Calculated properties

## amorphous Ga-Zn oxide (Ga:Zn = 1:2), Zn atom (bonded to 4 O at 1.89 to 2.05 Å) (the higher in coupling of 2 such), defect-free, quenched sample 1
r2SCAN with semicore states results
remark: such values missed their lab check; a learned potential made the glass; the sign means little, as η is near 1
quadrupole coupling C_Q of ⁶⁷Zn: 28.3 MHz

## non-crystalline InGaZnO4 formed by cooling at 270 kelvin per picosecond, Zn atom (bonded to 4 O; 3.01 Å from the defect) at interstitial H (charge -1; as H on metal; nearest metals Zn at 1.6 Å, In at 1.8 Å, Ga at 2.5 Å, Zn at 3.0 Å and In at 3.2 Å)
LAK on r2SCAN geometries results
remark: such values missed their lab check; a learned potential made the glass; usually not the lowest form at this charge
quadrupole coupling C_Q of ⁶⁷Zn: 17.3 MHz

## amorphous In-Ga-Zn-O (In:Ga:Zn = 2:1:3), Zn atom (bonded to 4 O; 3.55 Å from the defect) at an O vacancy (charge +2; the missing O was bonded to 2 In and 1 Zn; nearest metals Zn at 2.1 Å, In at 2.2 Å, In at 2.3 Å, In at 3.3 Å and Zn at 3.5 Å)
LAK on r2SCAN geometries results
remark: such values missed their lab check; a learned potential made the glass
quadrupole coupling C_Q of ⁶⁷Zn: 24.1 MHz

## amorphous In-Ga-Zn-O (In:Ga:Zn = 1:1:4), Zn atom (bonded to 4 O; 2.79 Å from the defect) at interstitial H (charge -1; as H on metal; nearest metals Zn at 1.6 Å, Zn at 1.9 Å, Zn at 2.6 Å, Zn at 2.8 Å and Zn at 2.9 Å)
r²SCAN results
remark: such values missed their lab check; a learned potential made the glass; usually not the lowest form at this charge; includes a lasting rearrangement of the glass; the sign means little, as η is near 1
quadrupole coupling C_Q of ⁶⁷Zn: -13.7 MHz
field-gradient asymmetry η: 0.93